Simulation summary

| formula | space group | method | remark | formation energy [eV per atom] | experimental value |
|---|---|---|---|---|---|
| CaMgO2 | P4/nmm | HSE06 | - | -2.7 | - |
| NaLuTe2 | R-3m | MS0 | - | -1.3 | - |
| MgIn2SnAs4 | I-42m | LDA | - | -0.3 | - |
| ScInAu2O6 | P2/m | SevenNet-0 (machine-learned potential) | - | -1.3 | - |
| ordered SnS1.5Se0.5 | P3m1 | LDA | doubtful: it includes the strain energy of another functional's geometry | -0.3 | - |
| RhBiS | P213 | SCAN | - | -0.5 | - |
| HfRuCoGa | F-43m | revTPSS | - | -0.6 | - |
| ZnGa2STe2Se | P1 | PBEsol | - | -0.5 | - |
| ZnSnAsSb | R3m | PBEsol+D3(BJ) | doubtful: it includes the strain energy of another functional's geometry | 0.0 | - |
| ScGa4AlP6 | P3m1 | r2SCAN+SOC | - | -0.6 | - |
| LaAuAl3 | I4mm | PET-OMat-S (machine-learned potential) | - | -0.7 | - |
| Pd3Ag2AuO6 | P2/m | MACE-MPA-0 (machine-learned potential) | - | -0.4 | - |
| HfMo2C2N | P3m1 | PBEsol | - | -0.5 | - |
| ordered Mg0.75Hg0.25O | Pmmm | PBEsol | - | -2.1 | - |
| PbMg3Zn2Se6 | Cm | PBEsol | - | -0.9 | - |
| ordered K2Te0.5Se0.5 | P4/mmm | RPA@r2SCAN | - | -1.2 | - |
| SrIrGe2 | R-3m | HSE06 | doubtful: it includes the strain energy of another functional's geometry | -0.6 | - |
| LiAg3TiSe3S | R3m | r2SCAN | - | -0.7 | - |
| Sc3Pd2Ru | P4/mmm | LDA | doubtful: it includes the strain energy of another functional's geometry | -0.8 | - |
| Mo2SiP | Pmn21 | r2SCAN+SOC | - | -0.4 | - |
| Mg2SiO4 | I-42d | HSE06 | doubtful: it includes the strain energy of another functional's geometry | -2.9 | Mg2SiO4 (forsterite, Pnma): formation enthalpy = -2178.5 kJ/mol (298 K) |
| NaPS | P21/m | PBEsol | - | -0.6 | - |
| Ti3Ru4Cu | Pmmm | r2SCAN | - | -0.5 | - |
| TbMn2B2 | I4/mmm | MACE-MPA-0 (machine-learned potential) | not the ground state | -0.4 | - |